Calculated properties

At the WC level, CoIn₅ (I4/mcm) (remark: doubtful: it includes the strain energy of another functional's geometry) shows an enthalpy of formation of 0.07 eV atom⁻¹.
According to PET-OMat-S+D3(BJ) (machine-learned potential), a Sb-on-Se substitution (next to 1 Mg and 3 Zn) in ordered Mg₀.₅Zn₀.₅Se (P3m1) (1 in every 18 substituted) has a substitutional energy of 2.31 eV.
At the rVV10 level, As₂Te₃ (C2/m) shows an a of 7.210 Å, a unit-cell parameter b of 4.166 Å, a c lattice constant of 10.13 Å, a calculated density of 5.980 g/cm^3, an average distance from each atom to its closest neighbor of 2.925 Å and an avg. distance from As to its 6 NNs of 2.975 Å. In the lab, As2Te3 (monoclinic, C2/m) shows a density of 6 g/cm³ (single crystal, 293 K).
According to PBEsol+DMFT, V substituting for Cu in 2H-ScCuO2 (P63/mmc) (25% V) has a maximum long-time d-shell magnetic moment in the paramagnetic phase of 2.909 μB and a max. d-shell μ_inst of 3.082 μB.
According to r2SCAN meta-GGA, Ga substituting for Si (site 2 of 2) in W2TiSi2C5 (P3m1) (1 in 8) has a DOS near E_F (about ±0.4 eV) of 0.354 states/eV per atom.
According to DFT (PBEsol), the (110) BaSn₂Te₃ surface (Pmc2₁) (12.3 Å thick film) has a theoretical band gap E_g of 0.47 eV.
At the AM05 level, SnTe₂Y₃ (Immm) shows a DOS near E_F (about ±0.4 eV) of 0.334 states/eV per atom.
At the LAK level, BGaN₂ (Amm2) (remark: doubtful: it includes the strain energy of another functional's geometry) shows an energy of mixing ΔE_mix (reference states: BN and GaN, both in space group P6̄m2) of 205.1 meV atom⁻¹.
According to r2SCAN meta-GGA, La2Sc4Ge3O2 (I4/mmm) has a DOS near E_F (about ±0.4 eV) of 0.556 states/eV per atom.
According to HSE06 hybrid DFT, the (110) surface of Ta5WC6 (C2/m) (8.9 Å film) has a DOS near E_F (about ±0.2 eV) of 0.291 states/eV per atom.
According to SevenNet-0 (machine-learned potential), the (112̄0) CaS₂Y surface (P6₃/mmc) (3.9 Å thick film) has a surface energy of 0.64 J/m^2.
At the DFT (PBEsol) level, the (100) FeIrPt₆ surface (I4/mmm) (5.8 Å thick film) shows a surface energy of 2.50 J/m^2.
According to OFR2, K substituting for Rb in RbCdCO3F (P-6c2) (1 in 6) (remark: doubtful: it includes the strain energy of another functional's geometry) has a substitutional energy of 0.00 eV.
At the r2SCAN meta-GGA level, the (112̄0) CuPt₂Zn surface (R3̄m) (6.9 Å thick film) shows a DOS near E_F (about ±0.2 eV) of 0.630 states/eV per atom.
According to r2SCAN+rVV10, a Ga-on-Au substitution in AuMg₂Pd₉ (P4/mmm) (1 in every 4 substituted) has a DOS near E_F (about ±0.4 eV) of 0.788 states/eV per atom.
At the HSEsol level, AgPd₅Zn₄ (P4/mmm) shows a theoretical band gap E_g of 0.00 eV.
At the MS-PBEl level, the (110) ordered Mg₀.₅Zn₀.₅Te surface (I4̄2d) (20.0 Å thick film) shows an ionization potential (IP) of 5.54 eV.
At the HSE06 hybrid DFT level, the (100) surface of imiterite (Ag2HgS2) (P21/c) (11.6 Å film) shows a theoretical band gap E_g of 1.72 eV.
According to DFT (PBEsol), a F-on-O substitution (next to 3 Bi) in Bi₄MgO₈ (P1̄) (12.5% F doping) has a theoretical largest gap near E_F of 1.591 eV and a theoretical HOMO-LUMO gap of 0.000 eV.
According to SCAN+rVV10, the neutral O self-interstitial in Ba₃Fe₂HfO₉ (P3̄m1) (30-atom cell, chemical potentials of the pure elements) (remark: doubtful: it includes the strain energy of another functional's geometry) has an E_form of 0.94 eV.
At the DFT (PBEsol) level, CsRbAg6Te4 (C2/m) shows a harmonic average of the effective mass of holes over crystal directions of 0.464 m_0, a VRH shear modulus G of 7.26 GPa, a modulus of elasticity (Hill average) of 18.16 GPa, a frequency of the highest optical mode at Γ in the computed cell of 230.2 cm-1, an energy of mixing ΔE_mix (reference states: RbAg₃Te₂ and CsAg₃Te₂, both in space group P3̄m1) of 1.020 meV atom⁻¹ and a Poisson's ratio from the Hill-averaged bulk and shear moduli of 0.251.
At the r2SCAN+D3(BJ) level, a neutral Pt vacancy (site 2 of 4) in VPt4SSe9 (P3m1) (45-atom cell) shows a DOS near E_F (about ±0.4 eV) of 0.400 states/eV per atom, a spin polarization ratio near the Fermi energy of 31.96 %, a total spin moment per cell of 5.532 μB and a largest on-site spin moment of 1.752 μB.
At the HSE06 hybrid DFT level, ordered Cs₂CaCl₂I₁.₅Br₀.₅ (Amm2) shows an average electron effective mass of 0.35 m_0.
According to r2SCAN-L, the neutral Hf vacancy in HfO₈SiSn₂ (I4̄m2) (cell size N_atoms = 48) has a total spin moment per cell of 4.008 μB and a largest on-site spin moment of 0.366 μB.
At the DFT (PBEsol) level, Si substituting for C (site 2 of 2) in Zr5C4N (C2/m) (1 in 12) shows a DOS near E_F (about ±0.4 eV) of 0.217 states/eV per atom.
According to r2SCAN meta-GGA, the neutral Rb vacancy in F₅NaNbORb₂ (I4mm) (cell size N_atoms = 30) (remark: doubtful: the average over energy may be far from the value at the Fermi level itself, and can even change the other way) has a DOS near E_F (about ±0.4 eV) of 0.289 states/eV per atom.
At the r2SCAN+SOC level, a Sn-on-Nb substitution in IrMoNbZr (F4̄3m) (12.5% Sn doping) shows a DOS near E_F (about ±0.4 eV) of 0.320 states/eV per atom.
At the r2SCAN meta-GGA level, N substituting for C (next to 2 Hf, 3 Ta and 1 V) in HfTa4VC4 (P2/m) (1 in 16) shows a DOS near E_F (about ±0.4 eV) of 0.341 states/eV per atom.
According to HISS, a Sb-on-Bi substitution in Bi₂MoO₆ (P4₂/mnm) (1 in every 8 substituted) has a theoretical largest gap near E_F of 2.257 eV and a theoretical HOMO-LUMO gap of 2.257 eV. In experiments on undoped Bi2MoO6 (Pca21), the optical gap is 2.66 eV (powder, diffuse reflectance Tauc plot).
According to BEEF-vdW, the (10-10) surface of HfCu2Al (P63/mmc) (3.6 Å film) has a WF of 3.97 eV.
At the MACE-MPA-0 (machine-learned potential) level, the (010) ordered In₀.₂Ga₀.₄Al₀.₄P surface (Cm) (5.9 Å thick film) shows a surface energy of 0.73 J/m^2.
At the DFT (PBEsol) level, the (101̄0) GaNiTi surface (P6̄2m) (5.8 Å thick film) shows a DOS near E_F (about ±0.2 eV) of 1.225 states/eV per atom.